First-principles data

W(110) (clean surface), reaction C8H10N* + H2O → PhNMe2 + OH* at a full inhibitor layer of N,N-dimethylaniline (bound by PhNMe2 → C8H10N* + ½ H2; 2.0 per nm²), 1.48 nm² cell, gas at 10 Pa | transition-state theory on r2SCAN+rVV10 (remark: this method missed its lab check on layers' densities and losses; a higher saddle may lie on the way; a lower path may exist; the loss may only thin the layer) | log10(r_net / s⁻¹) per site at 150 °C, competing reactions neglected: -14.5 | log10(r_net / s⁻¹) per site at 250 °C, competing reactions neglected: -10.2 | log10(r_net / s⁻¹) per site at 350 °C, competing reactions neglected: -8.0 | log10(r_net / s⁻¹) per site at 450 °C, competing reactions neglected: -6.7
amorphous HfO2 with 6.7 OH per nm², reaction [C4H9S]* + HfCp(OMe)3 → OMe* + [C4H9S]Hf(C5H5)(OMe)2 (HfCp(OMe)3 = (cyclopentadienyl)trimethoxohafnium) at a full inhibitor layer of butanethiol (bound by BuSH + OH* → C4H9S* + H2O; 3.3 per nm²), less one molecule per cell,, 1.19 nm² cell, gas at 10 Pa | transition-state theory on ωB97M-V//r2SCAN+rVV10 (remark: not checked against measurements; no saddle was found; one patch of a glass that a learned potential made; the products lie above the transition state; with estimated vibrations) | log10(r_net / s⁻¹) per site at 150 °C, competing reactions neglected: -14.8 | log10(r_net / s⁻¹) per site at 250 °C, competing reactions neglected: -8.9 | log10(r_net / s⁻¹) per site at 350 °C, competing reactions neglected: -6.8
Ru(0001) (clean surface), reaction [C8H17S]* + Ru(EtCp)2 → EtCp* + [C8H17S]Ru(EtCp) (Ru(EtCp)2 = bis(ethylcyclopentadienyl)ruthenium) at a full inhibitor layer of 1-octanethiol (bound by OctSH → C8H17S* + ½ H2; 5.7 per nm²), 1.57 nm² cell, gas at 10 Pa | transition-state theory on optB88-vdW//r2SCAN+rVV10 (remark: not checked against measurements; an inhibitor lifts off the surface, over an unknown barrier; from a constrained structure, not a true saddle; the final products' energy is unknown; with estimated vibrations) | log10(r_net / s⁻¹) per site at 150 °C, competing reactions neglected: -89.1 | log10(r_net / s⁻¹) per site at 250 °C, competing reactions neglected: -72.4 | log10(r_net / s⁻¹) per site at 350 °C, competing reactions neglected: -61.0
TiN (100), bare, reaction [C3H7O]* + Ru(tmm)(CO)3 → [C3H7O]Ru(tmm)(CO)2* + CO (Ru(tmm)(CO)3 = tricarbonyl(trimethylenemethane)ruthenium) at a full inhibitor layer of isopropanol (bound by iPrOH → C3H7O* + ½ H2; 5.0 per nm²), less one molecule per cell,, 1.78 nm² cell, gas at 10 Pa | transition-state theory on r2SCAN+rVV10 (remark: not checked against measurements; from a constrained structure, not a true saddle; its electronic state is in doubt; other bonds change too; the final products' energy is unknown; with estimated vibrations) | log10(r_net / s⁻¹) per site at 150 °C, competing reactions neglected: -37.7 | log10(r_net / s⁻¹) per site at 250 °C, competing reactions neglected: -31.0 | log10(r_net / s⁻¹) per site at 350 °C, competing reactions neglected: -26.4
non-crystalline SiO2 with 4.1 OH nm⁻², on which O-H* + WCl5 → O-WCl4* + HCl has taken place, reaction WCl4* + H2 → WHCl3* + HCl, 1.45 nm² cell, gas at 10 Pa | transition-state theory on HSE06-D3(BJ)//r2SCAN+rVV10 (remark: not checked against measurements; one patch of a glass that a learned potential made; the precursor's own reaction is doubtful; the saddle may be that of another motion; the slab has a lower form) | log10(r_net / s⁻¹) per site at 150 °C, competing reactions neglected: -7.9 | log10(r_net / s⁻¹) per site at 250 °C, competing reactions neglected: -5.4 | log10(r_net / s⁻¹) per site at 350 °C, competing reactions neglected: -3.9 | log10(r_net / s⁻¹) per site at 450 °C, competing reactions neglected: -2.7
Cu(111) (clean surface), reaction Ru(tmm)(CO)3 → Ru(CO)3* + tmm* (Ru(tmm)(CO)3 = tricarbonyl(trimethylenemethane)ruthenium) at a full inhibitor layer of butyltrihydroxysilane (bound by Si(nBu)(OH)3 → SiC4H11O3* + ½ H2; 5.4 per nm²), 1.48 nm² cell, gas at 10 Pa | transition-state theory on r2SCAN+rVV10 (remark: not checked against measurements; a surface atom is drawn up, over an unknown barrier; from a constrained structure, not a true saddle; its electronic state is in doubt; the final products' energy is unknown; the reference layer relaxed to a lower form; with estimated vibrations) | log10(r_net / s⁻¹) per site at 150 °C, competing reactions neglected: -46.9 | log10(r_net / s⁻¹) per site at 250 °C, competing reactions neglected: -38.0 | log10(r_net / s⁻¹) per site at 350 °C, competing reactions neglected: -31.9